r2SCAN+rVV10 gives a film of α-Ti3AlC2(0001) on hexagonal MoS2(0001) a shortest distance across of 2.49 Å and an interface dipole of -0.191 eV. r2SCAN+rVV10 gives a film of monoclinic TaSb2(001) on cubic Rb2Te(111) a shortest distance across of 3.07 Å and an interface dipole of 2.36 eV. r2SCAN+rVV10 predicts that a film of α-Al(111) on monoclinic V2O5(001) has a shortest distance across of 1.76 Å and an interface dipole of -3.13 eV. r2SCAN+rVV10 predicts that a film of cubic MgAg(110) on cubic CaO(100), lattice match 2 has a shortest distance across of 2.19 Å and an interface dipole of 2.38 eV. r2SCAN+rVV10 predicts that P42/mnm IrO2(100) on P63/mmc MoTe2(0001) has a shortest distance across of 2.66 Å and an interface dipole of 1.57 eV. r2SCAN+rVV10 gives a film of NaCl-type ThSe(100) on PbFCl-type BaHCl(001) a shortest distance across of 2.93 Å and an interface dipole of 0.153 eV. r2SCAN+rVV10 gives P4/mmm TiAl(101) on R-3 Y6WO12(10-11) a shortest distance across of 1.81 Å and an interface dipole of 1.30 eV. r2SCAN+rVV10 predicts that a film of face-centered cubic Ag(100) on tetragonal BaSrTi2O6(110) [perovskite (100)] has a shortest distance across of 2.40 Å and an interface dipole of 0.159 eV. r2SCAN+rVV10 predicts that Fm-3m Ir(100) on P-43m Cu3VSe4(100), fit 2 has a shortest distance across of 2.45 Å. r2SCAN+rVV10 predicts that Pa-3 PdAs2(100) on P4/nmm LaOF(100) has a shortest distance across of 1.79 Å and an interface dipole of 2.16 eV. r2SCAN+rVV10 predicts that a film of A15 Nb3Te(110) on chalcopyrite AgInTe2(110) has a shortest distance across of 2.76 Å and an interface dipole of -1.20 eV. r2SCAN+rVV10 predicts that a film of cubic TiN(100) on cubic RbGeI3(100) has a shortest distance across of 2.74 Å. r2SCAN+rVV10 predicts that a film of A15 Cr3Si(111) on hexagonal AlN(0001)A has a shortest distance across of 1.90 Å and an interface dipole of 1.31 eV. r2SCAN+rVV10 gives a film of SiO2(100) (P43212) on hexagonal CdS(0001)A a shortest distance across of 2.08 Å. r2SCAN+rVV10 gives a film of fcc Pt(111) on rhombohedral CaCO3(10-14) a shortest distance across of 2.27 Å and an interface dipole of 1.55 eV. r2SCAN+rVV10 predicts that a film of bcc Nb(110) on orthorhombic ScAlO3(100) has a shortest distance across of 2.04 Å and an interface dipole of 1.38 eV. r2SCAN+rVV10 predicts that P21/m HfTe3(001) on Pnma GdScO3(001) has a shortest distance across of 3.30 Å and an interface dipole of -0.428 eV. r2SCAN+rVV10 predicts that a film of cubic TiC(100) on monoclinic LuNbO4(110) has a shortest distance across of 2.12 Å and an interface dipole of 1.20 eV. r2SCAN+rVV10 predicts that a film of γ′-Cu3Al(100) on cubic CaF2(111) has a shortest distance across of 1.89 Å and an interface dipole of 1.51 eV. r2SCAN+rVV10 gives a film of monoclinic Pt6Si5(001) on tetragonal AgYTe2(100) a shortest distance across of 2.62 Å and an interface dipole of -0.345 eV. r2SCAN+rVV10 gives a film of fcc Au(100) on cubic SrSe(100), lattice match 2 a shortest distance across of 2.76 Å and an interface dipole of 1.83 eV. r2SCAN+rVV10 gives P63/mmc NbSe2(0001) on C2/m ZnV2O6(001), fit 3 a shortest distance across of 2.99 Å and an interface dipole of -0.145 eV. r2SCAN+rVV10 predicts that a film of hexagonal ZrB2(11-20) on tetragonal BaTiO3(100) has a shortest distance across of 1.46 Å and an interface dipole of -0.301 eV. r2SCAN+rVV10 predicts that a film of orthorhombic Cu3Sn(001) on cubic CsPbCl3(100) has a shortest distance across of 2.53 Å and an interface dipole of 0.314 eV. r2SCAN+rVV10 gives a film of rhombohedral Zr3O(0001) on rhombohedral Bi2Te2S(0001) a shortest distance across of 2.74 Å and an interface dipole of 0.0912 eV. r2SCAN+rVV10 gives a film of cubic SrMg(111) on tetragonal SrAu2O4(100) a shortest distance across of 1.95 Å and an interface dipole of -2.02 eV. r2SCAN+rVV10 predicts that I4/mcm TiSb2(101) on P21212 Pd7Se4(010) has a shortest distance across of 2.45 Å and a contact potential of -0.538 eV. r2SCAN+rVV10 gives a film of orthorhombic Cu2SnTe3(010) on monoclinic YTaO4(010) a shortest distance across of 2.77 Å and an interface dipole of -0.0142 eV. r2SCAN+rVV10 predicts that a film of hexagonal LiPd(0001) on orthorhombic KO(111), lattice match 2 has a shortest distance across of 3.08 Å and an interface dipole of 3.08 eV. r2SCAN+rVV10 gives a film of α-Ta(100) on X1-La2SiO5(100) a shortest distance across of 2.08 Å and an interface dipole of 2.86 eV. r2SCAN+rVV10 predicts that a film of cubic TiN(100) on rhombohedral KNdS2(10-14) has a shortest distance across of 2.74 Å and an interface dipole of 0.230 eV. r2SCAN+rVV10 predicts that a film of trigonal Sb2Te(0001) on trigonal Ge2Sb2Te5(0001) has a shortest distance across of 3.57 Å and an interface dipole of -0.120 eV.